Task: estimate the r2SCAN result for the (010) surface of TmTaO4 (space group P2/c).
Answer: anion-site hydrogen adsorption energy ΔE_ads 1.56 eV

Task: estimate the r2SCAN+rVV10 result for RuIn31P32 (space group Cmm2).
Answer: total magnetic moment per atom 0.00 Bohr magnetons per atom

Q: What does r2SCAN give for the (01-12) Mn3Pd5Sn2 surface (space group R-3m)?
A: The work function Φ is 4.15 eV.

Task: estimate the HSE06 result for LiInSi2O6 (space group C2/c).
Answer: computed lowest direct bandgap 5.84 eV

Task: estimate the r2SCAN+rVV10 result for the (310) Ni4Pt5 surface (space group C2/m).
Answer: work function Φ 5.25 eV

Task: estimate the r2SCAN result for Fe8RuSe15 (space group R3).
Answer: average volume per atom 16.0 Å^3/atom

Task: estimate the r2SCAN+rVV10 result for Na2SrI4 (space group Cmmm).
Answer: enthalpy of formation -1.66 eV atom⁻¹

Q: What does HSE06 give for a neutral O vacancy in BaLaGa3O7 (space group Cmm2)?
A: The change in total supercell magnetisation on introducing a vacancy is 0.00 Bohr magnetons.

Task: estimate the r2SCAN result for the (100) HgPdP2O7 surface (space group C2/c).
Answer: ionization potential (IP) 5.82 eV

Task: estimate the r2SCAN result for the (110) HoTlIn surface (space group Cmmm).
Answer: surface energy σ 0.91 J m-2

Task: estimate the r2SCAN result for the (120) surface of Cu7AuGa8O16 (space group C2/m).
Answer: ionization potential (IP) 4.88 eV

Q: What does r2SCAN give for Mg7In4 (space group P-6m2)?
A: The total magnetic moment per atom is 0.00 Bohr magnetons per atom.

Q: What does r2SCAN give for TaV2C (space group P4/nmm)?
A: The total magnetic moment per atom is 0.00 Bohr magnetons per atom.

Task: estimate the r2SCAN result for the (21-30) Sc2Al surface (space group P63/mmc).
Answer: work function Φ 3.69 eV

Task: estimate the r2SCAN+rVV10 result for MgCd2Se3 (space group Imm2).
Answer: volumetric mass density 4.88 g/cm3, decomposition energy ΔE_d (compound minus competing phases) 9 meV atom⁻¹ and cohesion energy 3.06 eV atom⁻¹

Q: What does the study of doping limits (r2SCAN+rVV10, against HSE06's band edges) give for kesterite AgCuZnSnSe4?
A: The n-type doping limit below the conduction band minimum is 0.14 eV and the Fermi-level limit for hole doping, measured upward from the top of the valence band is 0.13 eV.